Relaxed structures from a DFT study of Be on B's site at the perfect screw dislocation in BN (F-43m)

They can include metastable forms and reference structures, such as a clean host or a free molecule. Learned potentials proposed many of the starting structures, and made any amorphous part.

The defect in the dipole's cell (B287BeN288, charge -1), relaxed in r2SCAN:
576
Lattice="13.5706 -12.5353 1.2763 13.1723 12.5353 -1.2763 0 0 10.2107" pbc="T T T"
N 7.886 5.993 -0.601
B 9.378 6.501 -0.475
N 9.38 8.047 -0.451
N 10.879 3.887 -0.351
N 16.783 6.037 -0.359
B 18.264 6.558 -0.435
N 15.317 3.935 -0.275
B 12.356 4.42 -0.309
B 16.787 4.475 -0.332
N 12.348 5.984 -0.334
B 13.822 6.521 -0.311
N 13.815 8.086 -0.285
B 10.854 8.579 -0.338
B 15.283 8.624 -0.28
N 10.853 10.133 -0.253
N 13.871 1.823 -0.155
B 15.334 2.363 -0.192
N 15.265 10.191 -0.201
B 12.304 10.679 -0.171
N 12.468 -0.291 0.033
N 16.799 -0.266 0.036
B 9.505 0.195 0.011
B 25.091 0.224 0.008
B 2.739 0.287 0.022
B 13.912 0.251 -0.014
Be 18.314 0.326 -0.032
B 16.91 -1.789 0.191
N 8.15 -0.384 0.245
B 7.047 0.389 0.244
N 2.706 1.854 0.167
N 11.043 -2.4 0.253
B 4.157 2.401 0.251
N 4.158 3.955 0.341
B 19.951 -3.89 0.514
N 19.958 -2.339 0.475
B 8.082 -1.858 0.48
N 7.128 1.866 0.508
B 22.007 2.324 0.484
N 22.008 3.893 0.511
B 5.637 4.48 0.459
B 7.133 6.538 0.607
B 6.574 -3.898 0.763
N 6.571 -2.333 0.812
B 21.459 -1.858 0.792
N 20.491 1.855 0.768
B 8.65 2.333 0.795
N 8.641 3.894 0.767
B 19.007 4.479 0.813
N 10.124 5.97 0.848
N 19.012 6.034 0.793
N 5.087 -4.415 0.862
N 17.526 3.969 0.938
B 10.131 4.412 0.868
B 11.603 6.501 0.922
B 16.039 6.547 0.94
N 11.6 8.059 0.949
N 21.539 -0.389 1.015
B 20.411 0.363 1.048
B 17.539 2.399 0.997
N 13.102 3.906 0.999
B 14.574 4.444 0.992
N 14.566 6.01 0.965
N 16.032 8.112 0.963
B 13.068 8.599 1.003
B 3.55 -1.805 1.081
N 11.659 1.798 1.081
N 16.076 1.851 1.103
B 13.121 2.337 1.08
N 13.055 10.162 1.082
B 14.509 10.707 1.119
N 25.85 -0.29 1.244
B 16.103 0.271 1.243
N 10.286 -0.319 1.344
N 14.651 -0.266 1.31
N 3.496 -0.232 1.252
B 11.715 0.223 1.268
B 22.876 0.19 1.258
B 0.543 0.256 1.291
B 4.92 0.326 1.332
B 14.703 -1.832 1.433
N 19.128 -0.261 1.403
N 11.86 -10.737 1.471
B 13.315 -10.195 1.472
N 13.245 -2.377 1.472
B 10.296 -1.879 1.526
N 4.904 1.881 1.525
N 13.299 -8.628 1.553
B 14.767 -8.088 1.559
N 14.761 -6.527 1.587
B 11.796 -6.035 1.632
B 16.237 -5.987 1.612
N 11.792 -4.476 1.605
N 16.229 -4.429 1.59
B 13.262 -3.938 1.55
B 17.709 -3.888 1.63
N 17.693 -2.331 1.556
B 19.18 -1.794 1.606
N 22.797 1.778 1.598
B 10.321 -8.126 1.686
N 10.317 -6.564 1.707
N 8.834 -2.418 1.702
B 6.365 2.413 1.709
N 19.212 -6.507 1.759
B 8.827 -3.95 1.773
N 6.387 3.947 1.784
B 7.328 -5.998 1.947
N 20.707 -4.448 1.879
B 21.251 4.436 1.873
N 7.329 -4.441 1.955
N 19.757 3.945 2.041
B 7.886 4.44 1.955
N 7.886 5.992 1.953
B 22.203 -3.951 2.058
N 22.215 -2.424 2.131
B 19.734 2.4 2.11
B 9.378 6.501 2.078
B 18.263 6.556 2.117
N 9.38 8.047 2.102
B 4.336 -3.895 2.198
B 5.786 -1.793 2.248
N 9.426 1.779 2.23
N 10.879 3.886 2.202
B 12.356 4.42 2.243
B 16.787 4.472 2.22
N 12.348 5.984 2.219
N 16.783 6.035 2.195
B 13.822 6.521 2.242
B 10.854 8.578 2.214
N 4.317 -2.323 2.278
B 23.669 -1.881 2.303
N 18.278 1.872 2.293
B 10.897 2.316 2.283
N 15.317 3.932 2.278
N 13.815 8.085 2.267
B 15.283 8.624 2.273
N 10.852 10.134 2.3
N 13.872 1.823 2.398
B 15.334 2.363 2.356
N 15.265 10.191 2.352
B 12.303 10.679 2.382
N 1.299 -0.26 2.527
N 23.664 -0.321 2.483
N 5.695 -0.203 2.532
B 13.91 0.252 2.539
B 18.299 0.307 2.501
N 12.467 -0.291 2.588
N 16.865 -0.242 2.583
B 9.505 0.194 2.564
B 25.086 0.223 2.561
B 2.739 0.286 2.575
N 14.072 -10.71 2.706
B 15.525 -10.166 2.742
B 12.499 -1.858 2.724
B 16.925 -1.807 2.745
N 2.705 1.853 2.72
B 11.089 -10.22 2.822
N 15.514 -8.603 2.825
N 14.009 -4.452 2.838
B 15.481 -3.911 2.831
N 11.043 -2.401 2.807
N 15.46 -2.35 2.755
N 8.15 -0.385 2.798
B 7.047 0.389 2.797
B 4.157 2.401 2.804
N 11.074 -8.649 2.904
B 12.548 -8.114 2.862
B 16.983 -8.062 2.881
N 12.542 -6.551 2.887
N 16.982 -6.506 2.911
B 14.016 -6.013 2.863
B 11.048 -3.957 2.892
N 4.158 3.954 2.893
B 9.57 -6.036 3.029
B 18.464 -5.977 2.987
N 9.572 -4.485 3.006
N 18.461 -4.422 2.97
N 19.954 -2.353 3.034
B 8.082 -1.858 3.033
B 22.014 2.326 3.034
B 5.637 4.478 3.012
B 19.951 -3.903 3.073
N 7.129 1.866 3.06
N 22.008 3.893 3.063
N 8.081 -6.54 3.155
B 7.133 6.534 3.161
B 6.574 -3.899 3.316
B 21.455 -1.864 3.348
N 20.498 1.86 3.318
B 8.65 2.332 3.348
N 8.641 3.893 3.319
N 19.012 6.028 3.345
N 5.087 -4.416 3.415
N 6.571 -2.334 3.365
B 10.131 4.411 3.42
B 19.008 4.472 3.365
N 10.124 5.97 3.4
N 17.531 3.952 3.484
B 14.574 4.443 3.544
N 14.566 6.009 3.518
B 11.604 6.5 3.474
B 16.04 6.546 3.492
N 11.6 8.059 3.501
N 16.032 8.111 3.516
B 3.55 -1.805 3.634
N 21.521 -0.389 3.577
B 20.41 0.379 3.581
N 11.66 1.798 3.634
B 13.122 2.338 3.633
B 17.532 2.39 3.568
N 13.102 3.906 3.552
B 13.068 8.599 3.555
N 13.056 10.163 3.634
N 16.078 1.849 3.659
B 14.509 10.707 3.671
N 25.847 -0.29 3.796
N 3.496 -0.232 3.804
B 11.715 0.224 3.821
B 22.873 0.19 3.813
B 0.542 0.256 3.844
B 16.113 0.279 3.806
N 10.287 -0.319 3.898
N 14.666 -0.264 3.856
N 19.066 -0.214 3.877
B 4.92 0.325 3.885
N 11.858 -10.738 4.023
B 13.314 -10.195 4.024
N 13.249 -2.375 4.024
B 14.708 -1.831 3.986
N 13.298 -8.629 4.106
B 14.767 -8.089 4.112
N 14.762 -6.527 4.14
N 16.23 -4.428 4.142
B 13.264 -3.937 4.103
N 17.69 -2.331 4.108
B 10.296 -1.879 4.079
B 19.161 -1.797 4.141
N 22.798 1.776 4.149
N 4.904 1.881 4.078
B 10.323 -8.126 4.238
B 11.797 -6.035 4.184
B 16.237 -5.988 4.164
N 11.793 -4.475 4.157
B 17.709 -3.895 4.184
N 10.317 -6.564 4.259
N 19.213 -6.509 4.313
B 8.827 -3.951 4.325
N 8.834 -2.419 4.254
B 6.365 2.412 4.262
N 6.388 3.946 4.337
N 20.707 -4.451 4.433
B 21.252 4.437 4.427
B 7.328 -6.001 4.499
N 7.329 -4.443 4.508
B 7.886 4.44 4.508
N 7.887 5.991 4.505
B 22.203 -3.952 4.612
N 19.758 3.946 4.594
B 9.378 6.5 4.63
N 22.212 -2.422 4.683
B 19.735 2.405 4.667
N 16.784 6.031 4.745
B 18.264 6.554 4.669
N 9.38 8.047 4.653
B 4.336 -3.896 4.75
N 4.317 -2.324 4.831
B 5.786 -1.793 4.8
N 9.427 1.779 4.783
B 10.897 2.316 4.836
N 10.879 3.886 4.755
N 15.318 3.931 4.831
B 12.356 4.42 4.797
B 16.788 4.467 4.774
N 12.348 5.984 4.772
B 13.822 6.521 4.795
N 13.815 8.085 4.82
B 10.855 8.578 4.766
B 15.283 8.624 4.825
B 23.67 -1.881 4.855
N 18.276 1.878 4.852
B 15.333 2.363 4.915
N 10.853 10.134 4.851
N 15.265 10.191 4.904
B 12.304 10.679 4.933
N 23.661 -0.322 5.036
N 13.874 1.823 4.952
N 1.299 -0.26 5.079
N 12.472 -0.291 5.139
N 5.695 -0.204 5.085
N 16.863 -0.238 5.134
B 9.505 0.194 5.117
B 25.086 0.224 5.113
B 2.739 0.287 5.127
B 13.917 0.252 5.093
B 18.294 0.316 5.061
N 14.072 -10.711 5.259
B 15.525 -10.166 5.295
N 15.461 -2.349 5.307
B 12.501 -1.857 5.277
B 16.923 -1.807 5.302
B 7.047 0.389 5.35
N 2.705 1.853 5.272
B 11.09 -10.221 5.375
N 15.514 -8.603 5.378
B 12.548 -8.114 5.414
B 16.983 -8.062 5.434
N 12.542 -6.551 5.439
B 14.016 -6.013 5.415
N 14.01 -4.451 5.391
B 11.049 -3.956 5.445
B 15.482 -3.912 5.385
N 11.044 -2.4 5.359
N 8.15 -0.385 5.351
B 4.157 2.401 5.356
N 4.158 3.954 5.446
N 11.075 -8.649 5.456
N 16.982 -6.506 5.464
B 18.464 -5.978 5.54
N 18.461 -4.422 5.522
B 9.571 -6.035 5.582
N 9.572 -4.485 5.559
B 19.95 -3.901 5.622
N 19.948 -2.343 5.575
B 8.082 -1.859 5.585
N 7.129 1.866 5.613
B 22.016 2.328 5.587
N 22.01 3.894 5.615
B 5.637 4.479 5.565
N 8.081 -6.54 5.707
B 7.133 6.536 5.712
B 6.574 -3.9 5.868
N 6.571 -2.335 5.918
B 21.456 -1.861 5.903
N 20.503 1.863 5.866
B 8.65 2.332 5.901
N 8.641 3.893 5.872
B 19.008 4.475 5.92
N 19.012 6.03 5.897
N 5.087 -4.417 5.967
N 17.531 3.956 6.037
B 10.131 4.411 5.973
N 10.124 5.97 5.953
B 11.604 6.5 6.027
B 16.039 6.547 6.044
N 21.522 -0.387 6.136
B 20.414 0.385 6.131
B 17.534 2.395 6.132
N 13.103 3.906 6.104
B 14.574 4.443 6.098
N 14.566 6.009 6.07
N 11.601 8.059 6.054
N 16.032 8.112 6.067
B 13.068 8.599 6.107
B 3.55 -1.805 6.186
N 11.66 1.798 6.187
N 16.079 1.851 6.215
B 13.122 2.337 6.188
N 13.056 10.163 6.186
B 14.509 10.707 6.224
N 25.849 -0.29 6.347
N 10.287 -0.319 6.449
N 14.668 -0.263 6.409
N 3.496 -0.232 6.357
N 19.061 -0.204 6.387
B 11.716 0.223 6.373
B 22.875 0.193 6.372
B 0.543 0.256 6.396
B 4.92 0.326 6.437
B 16.116 0.281 6.369
B 14.708 -1.83 6.541
N 11.859 -10.738 6.575
B 13.314 -10.195 6.577
N 13.249 -2.374 6.576
B 10.296 -1.879 6.631
N 4.904 1.881 6.63
N 13.299 -8.629 6.658
B 14.767 -8.088 6.665
N 14.762 -6.526 6.692
B 11.797 -6.034 6.737
B 16.237 -5.987 6.717
N 11.793 -4.475 6.71
N 16.23 -4.427 6.695
B 13.264 -3.936 6.656
B 17.71 -3.893 6.738
N 17.689 -2.327 6.657
B 19.16 -1.792 6.685
N 22.8 1.777 6.702
B 10.323 -8.125 6.791
N 10.318 -6.563 6.812
N 8.834 -2.418 6.806
B 6.365 2.413 6.815
N 19.212 -6.508 6.865
B 8.827 -3.951 6.878
N 6.387 3.947 6.89
N 20.707 -4.449 6.982
B 21.253 4.439 6.981
B 7.328 -6 7.052
N 7.329 -4.443 7.06
N 19.76 3.95 7.146
B 7.886 4.441 7.06
N 7.886 5.993 7.057
B 22.204 -3.951 7.163
N 22.215 -2.423 7.232
B 19.736 2.409 7.226
B 9.378 6.501 7.183
B 18.264 6.558 7.222
N 9.38 8.047 7.205
B 4.336 -3.895 7.302
N 9.426 1.779 7.335
N 10.879 3.887 7.307
B 12.356 4.42 7.349
B 16.787 4.476 7.327
N 12.348 5.984 7.324
N 16.783 6.037 7.296
B 13.822 6.521 7.347
B 10.855 8.579 7.319
N 4.317 -2.323 7.383
B 23.672 -1.88 7.407
B 5.786 -1.793 7.352
N 18.28 1.886 7.403
B 10.897 2.316 7.388
N 15.317 3.933 7.383
N 13.815 8.086 7.372
B 15.283 8.624 7.378
N 10.854 10.134 7.404
N 13.873 1.823 7.504
B 15.335 2.362 7.474
N 15.265 10.191 7.456
B 12.304 10.679 7.486
N 1.3 -0.26 7.631
N 23.668 -0.322 7.587
N 5.695 -0.203 7.637
B 13.915 0.252 7.647
B 18.308 0.316 7.62
N 12.469 -0.291 7.689
N 16.869 -0.235 7.688
B 9.505 0.194 7.669
B 25.089 0.224 7.665
B 2.739 0.287 7.68
N 14.072 -10.71 7.811
B 15.525 -10.166 7.848
B 12.499 -1.857 7.829
N 2.706 1.854 7.825
B 11.09 -10.22 7.928
N 15.514 -8.602 7.931
N 14.009 -4.451 7.943
B 15.482 -3.91 7.938
N 11.043 -2.4 7.911
N 15.461 -2.347 7.86
B 16.925 -1.801 7.858
N 8.15 -0.384 7.903
B 7.047 0.389 7.902
B 4.157 2.401 7.909
N 11.075 -8.648 8.009
B 12.548 -8.114 7.967
B 16.983 -8.062 7.986
N 12.542 -6.551 7.992
N 16.982 -6.505 8.016
B 14.017 -6.012 7.968
B 11.048 -3.956 7.997
N 4.158 3.955 7.999
B 9.571 -6.034 8.135
B 18.464 -5.976 8.093
N 9.572 -4.484 8.111
N 18.461 -4.419 8.073
N 19.954 -2.349 8.122
B 8.082 -1.858 8.138
B 22.012 2.33 8.144
B 5.637 4.48 8.117
B 19.952 -3.898 8.173
N 7.128 1.866 8.166
N 22.012 3.897 8.168
N 8.082 -6.538 8.26
B 7.133 6.538 8.265
B 6.574 -3.898 8.421
N 20.511 1.866 8.413
N 8.641 3.894 8.425
N 19.013 6.036 8.45
N 5.087 -4.415 8.519
N 6.571 -2.334 8.47
B 21.462 -1.858 8.455
B 8.65 2.333 8.453
B 10.131 4.412 8.526
B 19.008 4.482 8.473
N 10.124 5.971 8.505
N 17.527 3.975 8.582
N 14.566 6.011 8.623
B 11.603 6.501 8.579
B 16.039 6.548 8.597
N 11.6 8.06 8.607
N 16.032 8.112 8.621
B 3.55 -1.805 8.739
N 21.546 -0.389 8.693
B 20.429 0.374 8.659
N 11.659 1.798 8.739
B 13.121 2.337 8.74
B 17.538 2.414 8.689
N 13.102 3.906 8.657
B 14.574 4.444 8.651
B 13.068 8.599 8.66
N 13.056 10.163 8.74
N 16.078 1.854 8.768
B 14.509 10.707 8.777
N 25.851 -0.29 8.899
N 3.496 -0.232 8.909
N 19.118 -0.217 8.873
B 11.715 0.223 8.925
B 22.882 0.191 8.928
B 0.544 0.256 8.948
B 16.118 0.271 8.936
N 10.286 -0.319 9.002
N 14.656 -0.264 8.956
B 4.92 0.326 8.99
N 11.859 -10.737 9.128
B 13.314 -10.195 9.13
N 13.245 -2.376 9.128
B 14.704 -1.831 9.094
N 13.299 -8.628 9.211
B 14.767 -8.088 9.217
N 14.762 -6.526 9.245
N 16.23 -4.426 9.247
B 13.262 -3.937 9.208
N 17.689 -2.319 9.206
B 10.296 -1.879 9.184
B 19.158 -1.761 9.215
N 4.904 1.881 9.183
B 10.323 -8.124 9.345
B 11.796 -6.034 9.29
B 16.237 -5.985 9.27
N 11.792 -4.475 9.262
B 17.711 -3.884 9.289
N 22.8 1.778 9.258
N 10.318 -6.562 9.365
N 19.212 -6.507 9.417
B 8.827 -3.95 9.431
N 8.834 -2.418 9.359
B 6.365 2.413 9.367
N 6.387 3.947 9.442
N 20.706 -4.447 9.535
B 21.252 4.443 9.533
B 7.329 -5.997 9.605
N 7.329 -4.44 9.613
B 7.886 4.441 9.613
B 22.204 -3.951 9.716
N 19.769 3.962 9.697
N 22.218 -2.426 9.786
B 19.718 2.418 9.776
B 4.336 -3.894 9.855
N 4.317 -2.323 9.936
B 5.786 -1.792 9.905
N 9.426 1.779 9.888
N 18.278 1.966 9.932
B 10.896 2.316 9.941
B 23.673 -1.88 9.96
N 23.675 -0.322 10.141
N 1.3 -0.26 10.185
N 5.695 -0.203 10.19
N 14.073 -10.71 10.364
B 15.525 -10.165 10.4
N 15.451 -2.361 10.413
B 12.499 -1.857 10.382
B 11.089 -10.22 10.482
N 15.514 -8.602 10.483
B 12.548 -8.114 10.52
B 16.983 -8.061 10.539
N 12.541 -6.552 10.545
B 14.015 -6.013 10.521
N 14.006 -4.455 10.496
B 11.048 -3.956 10.55
B 15.477 -3.912 10.49
N 11.075 -8.648 10.562
N 16.982 -6.504 10.569
B 18.464 -5.973 10.645
N 18.461 -4.416 10.625
B 9.571 -6.033 10.688
N 9.572 -4.483 10.664
N 8.084 -6.534 10.813
